According to RPBE//rev-vdW-DF2, SiH4 adsorbed on Si-terminated NiSi2(111) with 15.6 × 10¹⁴ atoms/cm² of predeposited Si (cell cross-section 1.15 nm^2) (remark: the same calculation in rev-vdW-DF2 missed its lab check on clean surfaces) has an adsorption energy E_ads (negative = bound) of 0.11 eV and an adsorption energy difference from the bare surface (positive if weaker) of 0.02 eV.
According to HSE06, an O vacancy near the interface of amorphous Al2O3 on bixbyite In2O3(001) (3.0 Å into the amorphous Al2O3 from interface 1, at a site bonded to 3 Al, Fermi level at the VBM of bixbyite In2O3, against O2 molecules) (remark: one site in one model; not checked against measurements) has a formation energy (q = +1) of 3.46 eV and a formation energy (q = 0) of 6.26 eV.
At the HSE06 level, Co on Ge's site in rutile GeO2 (P42/mnm) (charge -2, spin 3/2, about D2h symmetry, nucleus: O with 2 Ge at 1.81 Å and 1 Co at 2.01 Å, 2.01 Å from the atom with the most spin, mean of 2 alike) shows an isotropic hyperfine parameter a for ¹⁷O of -21.8 MHz, an electron–nuclear dipolar coupling constant T for ¹⁷O (A∥ = A_iso + 2T) of -1.94 MHz, a CQ(¹⁷O) of 6.79 MHz, an asymmetry parameter of the electric-field-gradient (EFG) tensor of 0.73, a Voronoi atomic spin population ρ of 0.040 electrons and a net s-electron spin within the atom's projector augmented-wave sphere of 0.007 electrons.
At the r²SCAN+rVV10 level, a gain peak (mostly the symmetric N-H stretch of hydrogen-bonded NH2 bonded to Si) in the infrared difference spectrum (after less before, reacting groups only, field normal to the surface, 20 cm-1 line width) of the step N-H* + HfCl4 → N-HfCl3* + HCl on a-Si3N4 surface model with NH2 and NH terminations (areal densities of 4.3 and 4.3 nm⁻², respectively) (supercell cross-section 1.2 nm²) (remark: not checked against measurements; one small patch, and a learned potential made the glass; the product may have lower forms) shows an infrared intensity per cell of a single line as high as the gain peak of 35 km/mol.
At the r²SCAN on RPBE geometries level, helium interstitial at an edge dislocation with Burgers vector b = 1/2⟨110⟩ in Ni (No. 225) (Burgers vector b = 1/2⟨110⟩, ξ = ⟨112⟩, glide on (111), linear defect density of 1 per 8.7 Å) (remark: this method missed its lab check) shows a dislocation binding energy Eb (Eb > 0 means attraction) of 1.24 eV.
At the ωB97M-V/SMD//B3LYP-D4 level, the first transition state in the aqueous oxidation of the Si-Ge bond of SiH(OH)2-GeH3 (a cluster model of SiGe) by H2SO5 (3 further explicit waters, etchant at 1 mol/L, its parts already together, multistep oxidation; at this point: Si-O forms and 2 H transfers) shows a bond order (Wiberg) of the Si–Ge linkage to the departing fragment of 0.93, a q_IAO(central Si) of 1.26 e, an IAO charge on the leaving Ge of 0.18 e and a Wiberg bond order of the Si–O bond being formed of 0.11.
At the r²SCAN+rVV10 level, the band of the torsion of OH bonded to Zn (one mode per cell) at the reacting site after the step O-H* + HfCl4 → O-HfCl3* + HCl on hydroxylated w-ZnO(0001) with a bridging OH density of 5.6 nm⁻² (supercell cross-section 1.1 nm²) (remark: the slab has an unscreened polarization field; the product may have lower forms; less sure, as it couples to atoms that were held) shows a contribution of the assigned motion to the band of 74 %.
At the optB88-vdW//rev-vdW-DF2 level, scission of surface-bound (CH3)2NNH2 into surface-bound N(CH3)2 and NH2 on Mo(110) predosed with F to 10.7 atoms/nm² (cell cross-section 1.12 nm^2) (remark: the same calculation in rev-vdW-DF2 missed its lab check on clean surfaces' barriers; the layer rearranges into a higher form than its reference, and a lower one may exist; the layer has a lower arrangement that the search missed) shows an intrinsic activation energy of the surface step, from the adsorbed reactant of 0.56 eV.
At the PBEsol level, a single Mo adatom on the mixed Mo–Si-terminated C11b MoSi2(103) surface (ideal, unreconstructed surface) (remark: the same calculation in r2SCAN missed its lab check on pure metals' adatoms; its lowest form is Mo on Si's site plus Si adatom; this ideal face wouldn't be stable in equilibrium; may not be converged with the cell's size) shows a diffusion activation energy parallel to [010], including the defect formation energy, for the stoichiometric crystal at 300 °C of 2.77 eV.
At the optB88-vdW//rev-vdW-DF2 level, the reaction chd* → cyclo[CH2CHCHCHCHCH]* + H* on Ru(0001) precovered with 1.9 (Cp) per nm² (1.59 nm² cell, chd: 1,3-cyclohexadiene) (remark: the same calculation in rev-vdW-DF2 missed its lab check on clean surfaces' barriers) shows an intrinsic activation energy of the surface step, from the adsorbed reactant of 0.18 eV.
According to r2SCAN, an O atom (of a hydroxyl; neighbours Ga at 2.02 Å (which has 3 O), Zn at 2.03 Å (5 O), Ga at 2.12 Å (5 O); H at 0.997 Å; 1.0 Å from the defect) at interstitial H (charge -1; as a hydroxyl; nearest metals Ga at 2.5 Å, Zn at 2.5 Å, Zn at 2.6 Å, Ga at 2.7 Å and In at 2.9 Å) in amorphous multicomponent oxide with In, Ga and Zn cations in a mole ratio of 1:3:2 (remark: such values missed their lab check; a learned potential made the glass; metals trap two of the electrons, and in HSE06 such forms are almost never as stable as charge +1; includes a lasting rearrangement of the glass) has a ¹⁷O quadrupole coupling constant (C_Q) of -4.20 MHz and an EFG tensor asymmetry of 0.23.
According to PBEsol on r²SCAN geometries, Sn_W in a-W39Si23N38 (arithmetic mean over sites) (remark: not checked against measurements; a learned potential made the glass; some hops end in hardly any well; only 1 site gave a value; sites were chosen for an easy hop of the host's atom) has a vacancy-assisted diffusion activation energy measured from the W self-diffusion value (difference of migration barriers, less the binding to the vacancy) of -0.08 eV.
According to RPBE//r²SCAN+rVV10, the reaction O(surface) + 2 HF(g) → 2 F(surface) + H2O(g) on rearranged form of fluorinated rutile TiO2(110), with terminal F and bridging F, after replacing 5.2 O per nm² by 2 F each (1.15 nm² cell) (remark: not checked against measurements; a rebuilt layer, which a real surface needn't reach; sensitive to the slab's thickness) has a mean reaction energy between 3.5 nm⁻² and this coverage of -0.80 eV.
According to PW6B95-D3(BJ)//ωB97X-D3(BJ), an intermediate of the gas-phase protolysis RhClF5 + HCl → RhCl2F4 + HF (quartet, whose only reacting bonds are the old Rh-F and the new H-F, off the path) (remark: not checked against measurements) has a 298 K enthalpy referenced to the isolated reactants of -101.1 kJ/mol.
At the ωB97X-D3(BJ) level, the reactant complex of the gas-phase ligand exchange TiH2Cl2 + BH3 → TiH3Cl + BH2Cl (singlet) shows a d(Ti–Cl) for the bond broken by the reaction of 2.18 Å, a Ti-Cl MBO (bond broken on reaction) of 1.17, a d(B–H) for the bond broken by the reaction of 1.28 Å, a B-H MBO (bond broken on reaction) of 0.63, a distance between the Ti and H atoms that become bonded in the reaction of 1.88 Å and a Mayer bond order of the Ti–H bond formed in the reaction of 0.34.
At the r²SCAN ΔSCF on r²SCAN+rVV10 geometries level, a surface Ga atom (bonded to 3 O, and to N of the adsorbate; 1.4 Å below the adsorbate-free surface's top heavy atom) beside the adsorbed product of the step O-H* + O-Hf(NEtMe)3* → (O)2Hf(NEtMe)2* + HNEtMe (earlier: Hf(NEtMe)4 binds at O-H and loses NEtMe as HNEtMe) on amorphous InGaZnO4 with 6.9 OH per nm² (coverage 0.86 per nm²) (remark: its lab check passed, but had no case like this; one small patch, and a learned potential made the glass; the surface is metastable, as it has a lower form; the product may have lower forms) shows a ΔEB(Ga 2p3/2) relative to the substrate line of 0.97 eV, a ΔBE_initial(Ga 2p3/2) vs. substrate peak of 1.06 eV and a final-state term of ΔEB(Ga 2p3/2) relative to the substrate peak of -0.09 eV.
According to rev-vdW-DF2, a SiH2I2 adsorbate on Si-terminated CoSi2(111) bearing 5.4 Co atoms nm⁻² (cell cross-section 1.12 nm^2) (remark: this method missed its lab check on clean surfaces; an adsorbed state may be short-lived; it may split as it lands; it binds differently on the clean surface) has an adsorption energy difference from the bare surface (positive if weaker) of -2.32 eV.
According to LDA on r²SCAN+rVV10 geometries, a shorted capacitor of polar (Pca21) Hf0.5Zr0.5O2 (001) between W(110) electrodes (8 cation planes thick, ordered alloy, bcc W strained to fit the film, single domain, polarization counted from cubic fluorite, with Sn in place of all the outermost cations at its top interface, polarized toward the top interface) (remark: not checked against measurements; an interface reacted) has an out-of-plane E-field in the film (negative if depolarizing) of 3.7 MV/cm.
According to HSE06 on r²SCAN geometries, an O atom (bonded to 4 Zn; 3.19 Å from the defect) at an O vacancy (charge +2; the missing O was bonded to 4 Zn; nearest metals Zn at 1.9 Å, Zn at 2.2 Å, Zn at 2.5 Å, Zn at 2.5 Å and Zn at 3.3 Å) in amorphous ternary oxide containing indium and zinc in a mole ratio of 1 to 5 (remark: such values missed their lab check; a learned potential made the glass) has a ¹⁷O quadrupole coupling constant (C_Q) of -2.06 MHz.
At the rev-vdW-DF2//r²SCAN+rVV10 level, the etch step (*O)3SnF + HF(g) → (*O)2SnF2···*OH (HF adding across the Sn-O back bond; Sn in place of the reacting Si atom) on hydroxylated α-cristobalite SiO2(101) (4.9 OH/nm², single silanols) (supercell cross-section 1.63 nm²) (remark: r2SCAN+rVV10 missed its lab check on barriers; the product has a lower form) shows a backward barrier of 0.43 eV.
According to rev-vdW-DF2 on r²SCAN+rVV10 geometries, the reaction B-N + CH3OH → B-OCH3 + H-N of one molecule with one B-N bond in amorphous SiBCN with 8% H (modelled as Si28B24N54C8H10) (at one 1.46 Å bond picked for a low transition state, with the attacked B bonded to 2 N and 1 C, and the leaving N to 1 B and 2 Si at angles of 109° and 114° to the bond) (remark: barely checked against measurements; the glass is a bond-switching model; this glass's gap and easiest reactions may be those of defects; probably about 0.2 eV too low, to judge by coupled cluster on molecules; the attacked bond doesn't fully break) has a relative TS energy ΔETS (w.r.t. the gas-phase reactant and guest-free glass) of -0.02 eV and a ΔE‡ relative to the molecule's lowest minimum beside the bond of 0.70 eV.
At the rev-vdW-DF2//r²SCAN+rVV10 level, the reaction H(surface) + 1/2 F2(g) → F(surface) + 1/2 H2(g) on Ge(111) with one H on every top Ge atom after H→F exchange of 0.8 per nm² (1.25 nm^2 surface supercell) (remark: r2SCAN+rVV10 missed its lab check on metals) shows an average ΔE of reaction over the coverage range from zero to the present coverage of -3.14 eV.
According to LAK on r²SCAN geometries, an O atom (neighbours Ga at 1.88 Å (which has 4 O), Ga at 1.90 Å (3 O), Zn at 2.03 Å (4 O), Ga at 2.21 Å (5 O); 2.71 Å from the defect) at interstitial H (charge -1; as H on metal; nearest metals Ga at 1.5 Å, Ga at 2.7 Å, Ga at 2.8 Å, Ga at 3.2 Å and Zn at 3.4 Å) in amorphous ternary oxide containing gallium and zinc in a mole ratio of 5 to 1 (remark: such values missed their lab check; a learned potential made the glass; usually not the lowest form at this charge) has a ¹⁷O quadrupole coupling constant (C_Q) of -2.42 MHz and an EFG tensor asymmetry of 0.87.
According to LDA, zinc blende AlN with C on 2.08% of the anion sites and O on 2.08% of the anion sites (stress-free, Al48CN46O cell) (remark: not checked against measurements) has a unit-cell dimension a of 4.347 Å.